DFT results

compound & symmetry & method & result \\
\hline
CuInS4Sn thiospinel & Imma & DFT-r2SCAN & cell volume per atom 21 Å³ per atom \\
BaCu4Na2O8 & Immm & DFT-r2SCAN & bulk elastic modulus 61 GPa \\
BeSc2Te4 & Fd-3m & r2SCAN+rVV10 & net magnetization 0.0 Bohr magnetons per atom \\
AlSc3 & P63/mmc & DFT-r2SCAN & calculated density 3.08 g cm⁻³; energy relative to competing phases -13 meV/atom; E_coh 4.21 eV/atom; total density of states (TDOS) at EF 0.84 per eV per atom \\